the gas-phase silylation Co(CH2CHCH2)(CO)3 + Si2H6 → Co(SiH3)(CO)3 + SiH3CH2CHCH2 was studied in transition-state theory with Eckart tunneling on r²SCAN-D4//ωB97X-D3(BJ) (remark: not checked against measurements; part of the path wasn't followed, so the barrier may be higher), where its log10 of the high-pressure-limit rate constant (cm³ molecule⁻¹ s⁻¹) at 100 °C equals -27.5, its log10 of the high-pressure-limit rate constant (cm³ molecule⁻¹ s⁻¹) at 200 °C equals -24.8, its log10 of the high-pressure-limit rate constant (cm³ molecule⁻¹ s⁻¹) at 300 °C equals -23.0 and its log10 of the high-pressure-limit rate constant (cm³ molecule⁻¹ s⁻¹) at 400 °C equals -21.8. S on Se's site in free-standing monolayer 2H-WSe2 was studied in HSE06 (remark: such sites, shapes and spins missed their lab check), where its N_↑ − N_↓ (q = 0) equals 0.0 μB, its shortest S–W interatomic distance at charge 0 equals 2.40 Å and its Bader partial charge on the S atom, cell charge 0 equals -0.80 e.